First-principles data

Cs5HBr3F in Cm by HSE06 hybrid DFT => calculated Eg 4.00 eV
Mg₃TaN₃ in Cmcm, orthorhombic, -1% biaxial strain in the (100) plane by TM (remark: doubtful: so small a gap may close between the k-points) => calculated Eg 0.03 eV
Ta₃Pb in P4/mmm, tetragonal by r²SCAN+SOC => calculated Eg 0.00 eV; vs expt.: Ta3Pb (Pm-3n): band gap 0 eV (a metal, no gap)
Sr₂MnSnO₆ in I4/m, tetragonal, +2.4% biaxial strain in the (001) plane, other dimensions held by r2SCAN meta-GGA => calculated Eg 0.83 eV
In₃P₂Sb in Imm2, orthorhombic by TM => calculated Eg 0.15 eV
Re₂SSeTe₂ in R3m, rhombohedral by HISS => calculated Eg 0.00 eV
VNi₂Si₂ in I4/mmm, tetragonal, on the lattice of TaNi2Si2 by HSE12s => calculated Eg 0.00 eV
BaAu₂Ga₂ in I4/mmm, tetragonal by HSE12 => calculated Eg 0.00 eV